With PET-OMat-S (machine-learned potential), we obtain for a neutral native As interstitial (As(i)) in monoclinic Y5LaAs6 (No. 12) (36-atom simulation cell, with respect to the elemental phases) a ΔE_f of 2.84 eV. Calculations on a neutral Se-on-S antisite (Se(S)) in trigonal Y2SSeH2 (No. 164) (54-atom simulation cell, with respect to the elemental phases) with SCAN+rVV10 (remark: doubtful: it includes the strain energy of another functional's geometry) yield a ΔE_f of 0.64 eV. Calculations on a neutral native In interstitial (In(i)) in tetragonal In8AgCa2 (No. 123) (44-atom simulation cell, with respect to the elemental phases) with r2SCAN (remark: doubtful) yield a ΔE_f of 0.01 eV. Calculations on a neutral Ga vacancy (site 1 of 2) in InGa2AlP4 (P3m1) (32-atom cell, from the pure elements) with PBEsol (remark: doubtful) yield a ΔE_f of 4.20 eV. With r2SCAN, we obtain for neutral H at an interstitial site (H(i)) in tetragonal Sn3Cu2AuNi6 (No. 139) (24-atom simulation cell, with respect to the elemental phases) a ΔE_f of 0.53 eV. With r2SCAN, we obtain for a neutral S vacancy (V(S)) (site 2 of 5) in rhombohedral Zn6Hg2S5Se3 (No. 160) (48-atom simulation cell, with respect to the elemental phases) a ΔE_f of 2.34 eV. Calculations on a neutral O vacancy (V(O)) (next to 1 Cu, 2 Ga and 1 Sn) in monoclinic GaSn2CuO4 (No. 12) (32-atom simulation cell, with respect to the elemental phases) with MACE-MPA-0+D3(BJ) (machine-learned potential) yield a ΔE_f of 4.34 eV. With PET-OMat-S (machine-learned potential), we obtain for a neutral Sn vacancy (site 1 of 2) in Ir5In2Sn5 (I4mm) (36-atom cell, from the pure elements) a ΔE_f of 2.92 eV. With PBEsol, we obtain for a neutral Mg vacancy (14-fold site) in Mg2Pd (I41/amd) (48-atom cell, Mg-rich) a ΔE_f of 1.75 eV. With OFR2, we obtain for a neutral Ga vacancy (next to 4 As) in Ga2Al3PAs4 (Imm2) (30-atom cell, from the pure elements) (remark: doubtful: it includes the strain energy of another functional's geometry) a ΔE_f of 3.97 eV. Calculations on a neutral Sr interstitial in NaSr4B3N6 (Im-3m) (28-atom cell, from the pure elements) with HSE06 (remark: doubtful: it includes the strain energy of another functional's geometry) yield a ΔE_f of 6.14 eV. Calculations on a neutral Ir vacancy (V(Ir)) in cubic IrNbMg2 (No. 216) (64-atom simulation cell, with respect to the elemental phases) with HSE06 (remark: doubtful: it includes the strain energy of another functional's geometry) yield a ΔE_f of 6.27 eV.